With r²SCAN ΔSCF on HSE06 geometries, we obtain for a Ge atom (bonded to 3 Ge at 2.47 to 2.49 Å; 0.0 Å from the defect's centre; 1.3 Å into the Ge from the interface) at a Ge dangling bond (backed by three Ge) (charge -1; 1.3 Å into the Ge from the interface) in a stack of GeO2-on-germanium system with (001) substrate orientation (remark: atoms' shifts narrowly missed their lab check; one small model of the interface) a core-level Ge 2p binding-energy shift (relative to the same atom without the defect) of -1.12 eV.

Calculations on a Ge atom (bonded to 3 Si at 2.41 to 2.65 Å and 1 Ge at 2.45 Å; 2.1 Å from the defect's centre; 0.9 Å into the Si0.5Ge0.5 from the interface) at a Ge vacancy (charge -2; 2.1 Å into the Si0.5Ge0.5 from the interface) in a stack of pseudomorphic Si0.5Ge0.5/Si(001) with r²SCAN ΔSCF on HSE06 geometries (remark: atoms' shifts narrowly missed their lab check; one small model of the interface) yield a core-level Ge 2p binding-energy shift (relative to the mean line inside the Si0.5Ge0.5 without the defect) of -0.84 eV.

With r²SCAN ΔSCF, we obtain for the complex formed by a C substitutional and a Bi substitutional (CGe–BiGe) in Ge (at the measured lattice, charge -1, atom: Ge with 1 C at 1.98 Å and 3 Ge at 2.43 to 2.52 Å, 2.0 Å from the defect) (remark: such values missed their lab check; one k-point can split like atoms by about 0.3 eV) a core-level Ge 2p binding-energy shift (relative to the perfect crystal) of -0.01 eV, an initial-state part of the Ge 2p shift (relative to the perfect crystal) of -0.07 eV and a final-state (screening) part of the Ge 2p shift (relative to the perfect crystal) of 0.06 eV.

With HSE06 ΔSCF on r²SCAN geometries, we obtain for the complex formed by Ge substituting for Al and Ga substituting for Al (GeAl–GaAl) in AlN (charge -1, atom: Ge with 3 N at 2.01 to 2.02 Å, part of the defect) (remark: such values missed their lab check) a core-level Ge 2p binding-energy shift (relative to Ge on Al's site at charge +1) of -2.60 eV.